Simulation summary

rev-vdW-DF2 gives monolayer boron phosphide on a polar monolayer of α-In2Se3-type Ga2Se3 (2×2 on √3×√3 cells, rotated by 30°, the polar layer strained to fit, as the polar layer's dipole switches from away from boron phosphide to toward it) (remark: not checked against measurements; sensitive to the choice of valence shells) a change in total energy per unit area of 0.95 meV Å⁻².
optB86b-vdW gives a single SnS2 sheet placed on a single polar sheet of CuBiP2S6 (supercell √3×√3 over 1×1, rotated 30°, polar layer adapted to fit, change from the polar dipole pointing away from SnS2 to pointing toward SnS2) (remark: not checked against measurements) a change in total energy per unit area of -1.17 meV Å⁻², a change in electrostatic potential difference (top vacuum minus bottom vacuum) of 0.599 V, a change in conduction band alignment (CBM of SnS2 referenced to the polar layer's CBM) of -0.346 eV and a variation of the average electric potential at the SnS2 atomic positions, measured from the corresponding polar-layer average of 0.339 V.